DFT results

According to transition-state theory on ωB97M-V//PBE0-D3(BJ) with Lindemann falloff, the gas-phase reaction AlH2Br → AlH + HBr (remark: this method missed its lab check on main-group rates) has a log10 of the rate constant in s⁻¹ (300 °C, in 100 Pa of N2) of -14.2. At the RPBE//rev-vdW-DF2 level, the surface reaction N2H4(ads) + Br(ads) → NH2NH(ads) + HBr(ads) on Mo(111) (remark: not checked against measurements) shows a reaction energy (each species adsorbed separately) of 1.30 eV. According to ωB97M-V/SMD//B3LYP-D4, the oxidation of the Si–C bond in SiF3-CH3 (a cluster model of a low-k organosilicate dielectric) by aqueous H2O2 (with 3 extra water molecules treated explicitly, 1 mol L⁻¹ etchant, oxidation via a multistep mechanism) (remark: this method missed its lab check; probably too high, as this functional overestimates saddles with a long O-O bond) has a Gibbs energy barrier at 25 °C (largest rise from the reactants or any minimum reached first) of 141.1 kJ/mol, a log10 of the Eyring rate per bond in s⁻¹ (25 °C, 1 mol/L of etchant) of -11.9 and a log10 of the second-order Eyring rate constant per bond in L mol⁻¹ s⁻¹ (25 °C, dilute limit) of -11.9. According to transition-state theory on optB88-vdW//r2SCAN+rVV10, the reaction N-H* + Ru(EtCp)(dmpd) → N-Ru(EtCp)* + Hdmpd (Ru(EtCp)(dmpd) = (2,4-dimethylpentadienyl)(ethylcyclopentadienyl)ruthenium) at a full inhibitor layer of acetylacetone (enol) (bound by Hacac + NH2* → C5H7O2* + NH3; 3.4 per nm²), less one molecule per cell, on a-Si3N4 with an areal density of 4.3 per nm² for NH2 and 4.3 per nm² for NH (lateral cell area 1.16 nm², under 10 Pa of gas) (remark: not checked against measurements; a higher saddle may lie on the way; crowded by its periodic images; from a constrained structure, not a true saddle; its edge-sharing tetrahedra may be unusually reactive; one patch of a glass that a learned potential made; the constraint may raise the top; the separated products may be too high; the slab has a lower form; with estimated vibrations) has a log10 of the net rate per site in s⁻¹, ignoring competing reactions (150 °C) of -21.6, a log10 of the net rate per site in s⁻¹, ignoring competing reactions (250 °C) of -17.8 and a log10 of the net rate per site in s⁻¹, ignoring competing reactions (350 °C) of -15.1. At the DFT (PBEsol) level, the band of the scissor of CH2 bonded to C and N (mixed with the antisymmetric deformation of CH3 bonded to N; the higher in wavenumber of 2 such; one mode per cell) at the reacting site before the step O-H* + O-Hf(NEtMe)3* → (O)2Hf(NEtMe)2* + HNEtMe (earlier: Hf(NEtMe)4 binds at O-H and loses NEtMe as HNEtMe) on a-SiO2 surface at a coverage of 4.1 OH/nm² (lateral cell size 1.5 nm²) (remark: such values missed their lab check in r2SCAN+rVV10; one small patch, and a learned potential made the glass) shows a harmonic wavenumber of 1441 cm-1. According to HSE06 hybrid DFT, O vacancy with added F near the amorphous HfO2/amorphous In3GaZn2O8 interface (d_int = 2.9 Å (in a-In3GaZn2O8, from interface #1)) (remark: one site in one model; includes a wider rearrangement of the stack; a lower structure may be missing; not checked against measurements) has a binding energy (positive if bound) relative to a free F atom (Fermi level at the VBM of amorphous In3GaZn2O8) of 2.45 eV, a binding energy (positive if bound) relative to a free F atom (Fermi level at mid-gap of amorphous In3GaZn2O8) of 3.58 eV and a binding energy (positive if bound) relative to a free F atom (Fermi level at the CBM of amorphous In3GaZn2O8) of 4.71 eV. According to transition-state theory on optB88-vdW//r2SCAN+rVV10, the reaction Ru(tmm)(CO)3 → C7H5O3Ru* + H* (by C-H scission; Ru(tmm)(CO)3 = tricarbonyl(trimethylenemethane)ruthenium) at a full inhibitor layer of pyridine (bound by pyridine → C5H4N* + ½ H2; 4.7 per nm²) on clean (110) facet of W (lateral cell area 1.48 nm², under 10 Pa of gas) (remark: not checked against measurements; from a constrained structure, not a true saddle; the inhibitors move aside, over an unknown barrier; the top may be a constrained point on the way into the layer; with estimated vibrations) has a Arrhenius activation energy of the reaction from the adsorbed state (250 °C) of 2.64 eV, a log10 of the rate constant of the reaction from the adsorbed state in s⁻¹ (250 °C) of -15.0, a log10 of the reverse rate constant in s⁻¹ (250 °C) of 3.8 and a log10 of the reaction probability per collision (250 °C) of -28.0. At the scalar-relativistic r2SCAN level, an isolated neutral Ga–Tc atom pair (μ < 0 if Tc is δ−, lowest-energy electronic solution found) shows a dipole moment (0.7 Å apart) of 4.69 D, a dipole moment (0.8 Å apart) of 4.96 D, a dipole moment (0.9 Å apart) of 4.81 D, a dipole moment (1 Å apart) of 4.38 D, a dipole moment (1.1 Å apart) of 3.87 D and a dipole moment (1.2 Å apart) of 3.38 D. According to r2SCAN with semicore states, an O atom (bonded to 2 In, 1 Ga and 1 Zn at 1.92 to 2.27 Å) in amorphous In-Ga-Zn oxide (In:Ga:Zn = 2:2:1) (defect-free, quenched sample 7) (remark: such values missed their lab check; a learned potential made the glass) has a quadrupole coupling C_Q of ¹⁷O of 1.99 MHz. At the LAK on r2SCAN geometries level, a Zn atom (neighbours O at 1.91, 1.95, 2.03 and 2.03 Å; H at 1.78 Å; nearest metal In at 2.91 Å; 1.78 Å from the defect) at an O vacancy holding two H (charge +1; as two H on metals; the missing O was bonded to 3 In and 1 Zn; nearest metals In at 2.0 Å, Zn at 2.1 Å, In at 2.3 Å, In at 2.5 Å and Zn at 3.6 Å) in amorphous In-Ga-Zn oxide (In:Ga:Zn = 2:1:2) (remark: a learned potential made the glass; the structure isn't a minimum in HSE06; this form is never the stable one in HSE06) shows a net s spin on the atom (in its PAW sphere) of -0.013 electrons, a net p spin on the atom (in its PAW sphere) of -0.009 electrons and a net d spin on the atom (in its PAW sphere) of 0.090 electrons. At the B2GP-PLYP-D3(BJ)//ωB97X-D3(BJ) level, the gas-phase dissociation ZrCl2(NEt2) → ZrCl2 + NEt2 (remark: not checked against measurements) shows a bond dissociation energy at 0 K of 4.24 eV. At the scalar-relativistic r2SCAN level, an isolated neutral Be–Tc atom pair (μ < 0 if Tc is δ−, lowest-energy electronic solution found) shows a dipole moment (0.35 Å apart) of 1.76 D, a dipole moment (0.4 Å apart) of 2.01 D, a dipole moment (0.45 Å apart) of 2.31 D, a dipole moment (0.5 Å apart) of 2.61 D, a dipole moment (0.6 Å apart) of 3.09 D and a dipole moment (0.7 Å apart) of 3.33 D. According to r2SCAN+rVV10, the reaction Si-CH3 + HCl → Si-Cl + CH4 of one molecule with one Si-CH3 bond in porous low-k organosilicate glass (SiCOH) with two methyl groups per three Si atoms (simulated as Si27C18O45H54) (one typical bond, r = 1.83 Å, θ(Si–C–X) = 110°/111°/111°, nearest neighbors of attacked Si: 3 O and 1 C, of leaving C: 3 H and 1 Si) (remark: this method missed its lab check on reaction energies; the glass is a bond-switching model) has a free energy of reaction (each gas at 1 bar, with the by-product removed to the gas, 25 °C) of -0.83 eV, a free energy of reaction (each gas at 1 bar, with the by-product removed to the gas, 400 °C) of -0.78 eV and a free energy of reaction (each gas at 1 bar, with the by-product removed to the gas, 900 °C) of -0.68 eV. At the a collision-limit estimate on ωB97M(2)//PBE0-D3(BJ) level, the gas-phase reaction W(NMe2)5 → W(NMe2)4 + NMe2 (remark: not checked against measurements) shows a log10 of an upper bound on the high-pressure rate constant in s⁻¹ (200 °C) of -2.3, a log10 of an upper bound on the high-pressure rate constant in s⁻¹ (300 °C) of 1.5 and a log10 of an upper bound on the high-pressure rate constant in s⁻¹ (400 °C) of 4.2. At the B2GP-PLYP-D3(BJ)//ωB97X-D3(BJ) level, the gas-phase dissociation Ru(CO)4(PH3) → Ru(CO)3(PH3) + CO (remark: not checked against measurements) shows a bond dissociation energy at 0 K of 1.44 eV. According to LC-ωPBE-D3(BJ)/SMD//B3LYP-D4 with no outer waters, aqueous ligand substitution ([Cu(C3H4N2)(OH)] + C3H3N2⁻ = [Cu(C3H3N2)2]⁻ + H2O) (ligand, in any protonation state: pyrazole) (remark: the same calculation in ωB97M-V/SMD missed its lab check; the method's mean absolute error on like measurements is 8.8 log units) has a log10 of the binding constant at 25 °C of 8.6.